Calculated properties

When cyclo[CH2CH2CH2CHCH]* + * → cyclo[CH2CH2CHCHCH]* + H* over Pt(111) is calculated with optB88-vdW//rev-vdW-DF2 (remark: not checked against measurements), the reaction energy (each species adsorbed separately) is -0.06 eV.
We ran RPBE//r2SCAN+rVV10 on the etch step *AuF + *F → AuF2(g) (the Au is an adatom, and takes F from the terrace) on Au(111) with a terrace F density of 0.9 per nm² (periodic surface cell, 1.16 nm² in area) (remark: not checked against measurements; the open-shell product is less sure) and found that its reaction energy (to the separated products) is 1.02 eV and its desorption energy of the gaseous product is 1.48 eV.
When I elimination from adsorbed CH3I to adsorbed CH3 on Si-terminated ZrSi2(021) (lattice axes c < a < b) is calculated with r2SCAN+rVV10//rev-vdW-DF2 (remark: not checked against measurements), the reaction energy (each species adsorbed separately) is -2.45 eV.
We ran rev-vdW-DF2//r2SCAN+rVV10 on the etch step (*N)2(*NH)GaF → the surface without it + GaF(g) (GaF leaving; once the site has reacted with 1 HF) on clean (10-10) facet of GaN (simulation box with 0.99 nm² in-plane area) (remark: not checked against measurements) and found that its reaction energy (to the separated products) is 5.76 eV and its desorption energy of the gaseous product is 2.50 eV.
We ran rev-vdW-DF2 on the reaction Zr(CH3)CpCl2* → ZrCpCl2* + CH3* on Al-terminated D023-ZrAl3(110) (remark: this method puts whole depositions too far uphill) and found that its reaction energy (each species adsorbed separately) is -0.49 eV.
We ran rev-vdW-DF2 on r2SCAN+rVV10 geometries on the reaction B-O + HBr → B-Br + H-O of one molecule with one B-O bond in borophosphosilicate glass with three B and two P to 14 Si (modelled as Si28B6P4O75) (at one 1.37 Å bond picked for a low transition state, with the attacked B bonded to 3 O, and the leaving O to 1 B and 1 Si at an angle of 118° to the bond) (remark: the same calculation in r2SCAN+rVV10 missed its lab check on reaction energies; the glass is a bond-switching model; the attacked bond doesn't fully break) and found that its reaction energy (from the free gas and the empty glass, negative if favourable) is 0.51 eV.
We ran RPBE//r2SCAN+rVV10 on the reaction O-In(acac)2* + H2O → O-In(OH)(acac)* + Hacac (co-reactant's ligand exchange; following O-H* + In(acac)3 → O-In(acac)2* + Hacac; the grafted In is bonded to two O of the surface) on non-crystalline InGaZnO4 with 6.9 surface OH per nm² (slab model with a 1.16 nm² lateral cell) (remark: not checked against measurements; one patch of a glass that a learned potential made) and found that its reaction energy (from the separated reactants to the separated products, at the best site found) is -0.72 eV.
We ran PBE0-D3(BJ) on r2SCAN+rVV10 geometries on the reaction Se-Se + H2 → Se-H + H-Se of one molecule with one Se-Se bond in As2Se3 (amorphous) (d(Se–Se) = 2.37 Å, site selected for a low-lying TS, attacked Se (1 Se + 1 As), leaving Se (1 Se + 1 As, at 86° to the bond)) (remark: the same calculation in r2SCAN+rVV10 missed its lab check on reaction energies; a learned potential made the glass) and found that its reaction energy (from the free gas and the empty glass, negative if favourable) is -0.09 eV.
We ran RPBE//rev-vdW-DF2 on the reaction Si3H8* → SiH3SiH2SiH2* + H* on Si-terminated CoSi2(111) precovered with 2.7 Me-amd per nm² (1.49 nm² cell, Me-amd: N,N'-dimethylacetamidinate) (remark: not checked against measurements; the layer rearranges into a lower form than its reference; the layer has a lower arrangement that the search missed) and found that its reaction energy (each species adsorbed separately) is -0.35 eV.
When the reaction Ni(CH2CHCH2)(Cp)* → Ni(cyclo[CCHCHCHCH])(CH2CHCH2)* + H* on Ni/Si-terminated NiSi(010) (axes b < a < c) is calculated with r2SCAN+rVV10//rev-vdW-DF2 (remark: this method puts whole depositions too far uphill; an adsorbate's ring lies on the surface, and has nearly left its metal), the reaction energy (each species adsorbed separately) is -0.83 eV.
We ran rev-vdW-DF2 on r2SCAN+rVV10 geometries on the reaction Sn-O + H2O → Sn-OH + H-O of one molecule with one Sn-O bond in SnO2 (amorphous) (a single typical 2.05 Å bond between the attacked Sn (bound to 6 O) and the leaving O (bound to 3 Sn, angles to the bond 102° and 130°)) (remark: the same calculation in r2SCAN+rVV10 missed its lab check on reaction energies; a learned potential made the glass; other bonds change too; the search is unsure in glasses with a metal; the attacked bond doesn't fully break; includes a lasting rearrangement of the glass) and found that its reaction energy (from the free gas and the empty glass, negative if favourable) is 0.95 eV.
When Cl loss from adsorbed NiCl2 to give NiCl* and Cl* on the Al/Ni termination of NiAl(110) after preadsorption of 5.3 C2H5/nm² (slab area 0.94 × 10⁻¹⁴ cm² per cell) is calculated with RPBE//rev-vdW-DF2 (remark: this method puts whole depositions too far uphill; the layer rearranges into a lower form than its reference; an adsorbed state may be short-lived; the layer has a lower arrangement that the search missed), the reaction energy (each species adsorbed separately) is -1.09 eV.
We ran r2SCAN+rVV10//rev-vdW-DF2 on the reaction O2* → 2 O* on Ir(211) precovered with 1.6 hfac per nm² (1.82 nm² cell, hfac: hexafluoroacetylacetonate) (remark: not checked against measurements) and found that its reaction energy (each species adsorbed separately) is -2.10 eV.
We ran r2SCAN+rVV10//rev-vdW-DF2 on ring opening of adsorbed cyclo[CCCCCHCH] to adsorbed CCCHCHCC on the mixed Si/Ti-terminated Ti5Si3(0001) surface (remark: not checked against measurements; run without spin, with rev-vdW-DF2's change with spin added; the program warned about an electronic state) and found that its reaction energy (each species adsorbed separately) is -0.56 eV.
We ran rev-vdW-DF2 on r2SCAN+rVV10 geometries on the reaction Sn-O + H2 → Sn-H + H-O of one molecule with one Sn-O bond in ZnSnO3 (amorphous) (one 1.96 Å bond screened for low product energy, nearest neighbours 5 O for the attacked Sn and 1 Sn plus 2 Zn for the leaving O, whose remaining bonds lie 110° and 112° from this one) (remark: the same calculation in r2SCAN+rVV10 missed its lab check on reaction energies; a learned potential made the glass; other bonds change too; the search is unsure in glasses with a metal; reducing the cations instead may be far more favourable; the attacked bond doesn't fully break) and found that its reaction energy (from the free gas and the empty glass, negative if favourable) is 0.14 eV.
When the reaction H* + H* → H2(g) (recombinative desorption) at two bonded surface atoms (Ga-H and Bi-H) on otherwise clean GaAs(110) (1.35 nm² cell) is calculated with r2SCAN+rVV10 (remark: not checked against measurements), the reaction energy (to the separated products) is -0.46 eV, the reaction energy (to the adsorbed products, before desorption) is -0.54 eV and the desorption energy of the gaseous product is 0.07 eV.
We ran ωB97M-V//r2SCAN+rVV10 on the reaction OH* + phenol → OPh* + H2O (surface group's replacement) on hydroxylated hexagonal La2O3(0001), with 10.0 OH per nm² (1.20 nm² cell) (remark: not checked against measurements; the product isn't quite the equation's) and found that its reaction energy (from the separated reactants to the separated products) is -0.65 eV, its reaction energy (from the separated reactants to the adsorbed products, before desorption) is -1.21 eV and its desorption energy of the gaseous product is 0.57 eV.
When Al(CH3)3* → Al(CH3)2* + CH3* on the Al/Cu-terminated θ-CuAl2(101) surface is calculated with rev-vdW-DF2 (remark: this method puts whole depositions too far uphill), the reaction energy (each species adsorbed separately) is -0.31 eV.
When the ligand transfer F* + CH3COCl → Cl* + CH3COF, which hands Cl to a top Ga atom (originally bonded to 3 F and 2 O) on fluorine-passivated β-Ga2O3(010) with 11.6 fluorine atoms per nm² (periodic surface cell, 1.37 nm² in area) is calculated with RPBE//r2SCAN+rVV10 (remark: not checked against measurements; the ligand ends on another atom; the surface is metastable, as it has a lower form), the reaction energy (from the separated reactants to the separated products) is -0.33 eV.
We ran rev-vdW-DF2 on the reaction Rh(EtCp)(chd)* → Rh(cyclo[CH2CHCHCHCHCH])(EtCp)* + H* on Rh(100) (chd: 1,3-cyclohexadiene) (remark: this method puts whole depositions too far uphill; an adsorbate's ring lies on the surface, and has nearly left its metal) and found that its reaction energy (each species adsorbed separately) is -3.47 eV.
When the etch step (*O)SiF3 + HCl(g) + NH3(g) → *OH + NH3(g) + SiClF3(g) (HCl breaking the last Si-O back bond, with NH3 as the proton's relay; once the site has reacted with 2 HF) on (101) surface of α-cristobalite SiO2 with a single-silanol density of 4.9 nm⁻² (simulation box with 1.63 nm² in-plane area) is calculated with RPBE//r2SCAN+rVV10 (remark: not checked against measurements), the reaction energy (from the separated reactants to the separated products) is 0.17 eV, the reaction energy (from the separated reactants to the separated products, at the best site found) is -0.05 eV and the reaction energy (from the separated reactants to the adsorbed products, before desorption) is 0.02 eV.
When the surface reaction hfac(ads) + H2O2(ads) → Hhfac(ads) + OOH(ads) on Cu(111) (Hhfac: hexafluoroacetylacetone (enol), hfac: hexafluoroacetylacetonate) is calculated with optB88-vdW//rev-vdW-DF2 (remark: not checked against measurements), the reaction energy (each species adsorbed separately) is 0.00 eV.
When the reaction C2H5* + H* → C2H6(g) (recombinative desorption) at two top atoms that face each other across a trough (In-C2H5 and P-H) on otherwise clean (110)-oriented InP surface (slab model with a 1.47 nm² lateral cell) is calculated with rev-vdW-DF2//r2SCAN+rVV10 (remark: not checked against measurements), the reaction energy (to the separated products) is -0.51 eV, the reaction energy (to the adsorbed products, before desorption) is -0.73 eV and the desorption energy of the gaseous product is 0.23 eV.
We ran optB88-vdW//rev-vdW-DF2 on the reaction HCN* → CH* + N* on Sc/Si-terminated ScSi(010) (axes c < a < b) (remark: not checked against measurements) and found that its reaction energy (each species adsorbed separately) is -0.18 eV.
When bond scission in SiHF3* yielding SiF3* + H* on Si-terminated HfSi(210) (axes chosen so that b < c < a) is calculated with rev-vdW-DF2 (remark: not checked against measurements), the reaction energy (each species adsorbed separately) is -0.05 eV.
When the reaction Al(N(CH3)2)(Cp)* → Al(Cp)* + N(CH3)2* on Al/Ru-terminated RuAl(110) is calculated with rev-vdW-DF2 (remark: this method puts whole depositions too far uphill; an adsorbate's ring lies on the surface, and has nearly left its metal), the reaction energy (each species adsorbed separately) is 0.60 eV.
We ran rev-vdW-DF2 on r2SCAN+rVV10 geometries on the reaction In-O + H2S → In-SH + H-O of one molecule with one In-O bond in In2O3 (amorphous) (site-averaged over 3 representative bonds) (remark: the same calculation in r2SCAN+rVV10 missed its lab check on reaction energies; a learned potential made the glass; the search is unsure in glasses with a metal; many such bonds gave no path; at some sites the attacked bond doesn't fully break; at some sites it includes a lasting rearrangement of the glass) and found that its reaction energy (from the free gas and the empty glass, negative if favourable) is 2.55 eV.
We ran RPBE//r2SCAN+rVV10 on the ligand transfer F* + Hacac → acac* + HF, which hands acac to a top Zn atom (originally bonded to 5 F) on ZnF2(110) (1.65 nm² cell) (remark: not checked against measurements; the product has a lower form) and found that its reaction energy (from the separated reactants to the separated products) is 0.98 eV and its desorption energy of the gaseous product is 0.23 eV.
We ran r2SCAN+rVV10//rev-vdW-DF2 on the reaction Ru(acac)2(CO)2* → Ru(acac)2(CO)* + CO* on Ru(10-15) (acac: acetylacetonate) (remark: this method puts whole depositions too far uphill) and found that its reaction energy (each species adsorbed separately) is -2.45 eV.
We ran RPBE//r2SCAN+rVV10 on the etch step (*GeH)(*Si)2SiH + H(g) → (*GeH)(*Si)SiH2 + *Si• (H• breaking the Si-Si back bond) on Si0.5Ge0.5(100)-(2×1), with one H on each dimer atom (at a site with one Si that starts bonded to H at 1.49, Si at 2.35, Si at 2.36 and Ge at 2.46 Å, whose 2.36 Å bond breaks, 1.22 nm² cell) (remark: not checked against measurements; one random arrangement of the alloy) and found that its reaction energy (from the separated reactants to the product) is -0.91 eV.
When the ligand transfer F* + AlCl(CH3)2 → CH3* + AlFCl(CH3), which hands CH3 to a top Al atom (originally bonded to 2 O and 2 F; already with 2 CH3 in place of as many F) on fluorine-passivated α-Al2O3(0001) with 10.2 fluorine atoms per nm² (periodic surface cell, 1.37 nm² in area) is calculated with HSE06-D3(BJ)//r2SCAN+rVV10 (remark: not checked against measurements; other bonds change too; the product has a lower form; the starting surface has a lower form), the reaction energy (from the separated reactants to the separated products) is 3.25 eV and the desorption energy of the gaseous product is 2.45 eV.
When the etch step (*N)2(*NH)SiCl + HCl(g) + H2O(g) → (*N)(*NH)SiCl2 + *NH + H2O(g) (HCl breaking the Si-N back bond (to *N), with H2O as the proton's relay) on NH2/NH-terminated β-Si3N4(0001) (6.0 NH2/nm², 6.0 NH/nm²) (simulation box with 1.50 nm² in-plane area) is calculated with HSE06-D3(BJ)//r2SCAN+rVV10 with a ωB97M-V cluster correction (remark: not checked against measurements), the reaction energy (from the separated reactants to the separated products) is 2.01 eV and the reaction energy (from the separated reactants to the adsorbed products, before desorption) is 1.55 eV.